Computed values

Compound, Case, Functional, Remark, Result
short-circuited ZrB₂(0001)/ZrO₂(001)/ZrB₂(0001) capacitor with a polar Pca2_1 film and B-terminated electrodes, "8 cation planes thick, AlB2-type ZrB2 strained to fit the film, abrupt single-domain model, polarization counted from cubic fluorite", PBEsol with a finer k-mesh on r²SCAN+rVV10 geometries, the same calculation in r2SCAN+rVV10 missed its lab check; includes any change in the interface's bonding, n-type Schottky barrier for P away from the electrode relative to P toward it -0.47 eV
reaction Ti(CH₃)* + H* → Ti* + CH₄* on Si/Ti-terminated Ti₅Si₃(0001), -, harmonic transition-state theory on rev-vdW-DF2, "this method missed its lab check on barriers; the program warned about an electronic state; the saddle is only one stage's, and another may be higher; DFT didn't follow the whole path", "log10 of the forward rate constant in s⁻¹ at 200 °C, per site at unit coverages -4.4; log10 of the forward rate constant in s⁻¹ at 300 °C, per site at unit coverages -1.3; log10 of the forward rate constant in s⁻¹ at 400 °C, per site at unit coverages 0.9; log10 k_b (s⁻¹ per site, unit coverages) at 300 °C 9.9"
4H-SiC, "vacancy–sulfur complex (V(C)–S(C)), 4H polytype, charge +2, on the C site with 4 Si at 1.89 Å and the C site with 4 Si at 1.88 to 1.90 Å", DFT (r2SCAN), -, "net atomic charge from Bader analysis for one Si atom 1.4 Å from the center of the defect 1.57 e; q_Bader(Si) at 2.4 Å from the defect centre (mean of 2 atoms, lower-valued of 2 distinct sets there) 2.05 e; partial charge q from Bader analysis of one Si atom 2.4 Å away from the defect center, the higher in signed value of 2 types there 2.73 e; q_Bader(C) averaged over 2 atoms 2.7 Å from the defect center -2.70 e; q_Bader(C) averaged over 2 atoms 2.8 Å from the defect center -2.73 e; net atomic charge from Bader analysis for one Si atom 3.2 Å from the center of the defect 2.21 e"
dimerized 2×1 (100) surface of Si₀.₅Ge₀.₅ with one hydrogen atom chemisorbed on each dimer atom, "band of the umbrella of CH3 bonded to N (3 modes per cell) at the reacting site after the step Si-H* + Hf(NEtMe)4 → Si-Hf(NEtMe)3* + HNEtMe, 1.2 nm² cell", r²SCAN+rVV10, not checked against measurements; one random arrangement of the alloy; the product may have lower forms, infrared band strength per cell for out-of-plane polarisation 2.4 km/mol